Within SCAN+rVV10, a neutral Nb-site vacancy (V_Nb) (next to 4 C and 2 N) in Nb2Ti2CN3 [P4mm] (32-atom cell, from the pure elements) (remark: doubtful: it includes the strain energy of another functional's geometry) is found to have a formation energy of 3.36 eV.
Within LDA, a neutral Ga-site vacancy (V_Ga) (9-fold site) in Ga5Co [I4/mcm] (24-atom cell, Co-rich) (remark: doubtful: it includes the strain energy of another functional's geometry) is found to have a formation energy of 0.51 eV.
Within BEEF-vdW, a neutral B interstitial (B_i) in Ir3Mn [I4/mmm] (32-atom cell, Ir-rich) (remark: doubtful: it includes the strain energy of another functional's geometry) is found to have a formation energy of 0.99 eV.
Neutral antisite Mg on the Sn sublattice (Mg_Sn) in SnGaMgN3 [Cc] (36-atom cell, from the pure elements) was studied in LDA (remark: doubtful: it includes the strain energy of another functional's geometry), where its formation energy equals 1.94 eV.
A neutral Sn-site vacancy (V_Sn) in SnCa3 [P6_3/mmc] (24-atom cell, Sn-rich) was studied in r2SCAN+SOC, where its formation energy equals 4.21 eV.
A neutral Ag-site vacancy (V_Ag) (11-fold site) in InAg5F8 [I-4] (28-atom cell, from the pure elements) was studied in SevenNet-0 (machine-learned potential), where its formation energy equals 0.46 eV.
Within r²SCAN, neutral antisite Cr on the Si sublattice (Cr_Si) in MnCr5Si2 [P-4m2] (32-atom cell, from the pure elements) is found to have a formation energy of 2.43 eV.
Within MS-PBEl, neutral antisite Al on the In sublattice (Al_In) in AlInNSb [P3m1] (36-atom cell, from the pure elements) (remark: doubtful: it includes the strain energy of another functional's geometry) is found to have a formation energy of -1.16 eV.
Within rMS-RPBEl, a neutral Y-site vacancy (V_Y) (6-fold site) in Y3Se2 [R-3m] (35-atom cell, Y-rich) (remark: doubtful: it includes the strain energy of another functional's geometry) is found to have a formation energy of 1.39 eV.
A neutral Mg-site vacancy (V_Mg) (next to 8 Mg, 5 Pt and 2 Zr) in Pt2ZrMg3 [Pmc2_1] (24-atom cell, from the pure elements) was studied in PET-OMat-S (machine-learned potential), where its formation energy equals 1.88 eV.
Within HSE, neutral antisite In on the Sb sublattice (In_Sb) (next to 1 Al and 3 In) in ordered In0.6Al0.4As0.2Sb0.8 [C2] (30-atom cell, from the pure elements) (remark: doubtful: it includes the strain energy of another functional's geometry) is found to have a formation energy of 2.14 eV.
Within HSE, neutral antisite Bi on the In sublattice (Bi_In) (site 2 of 3) in Bi4Sn2In5 [P2/m] (33-atom cell, from the pure elements) (remark: doubtful: it includes the strain energy of another functional's geometry) is found to have a formation energy of 0.24 eV.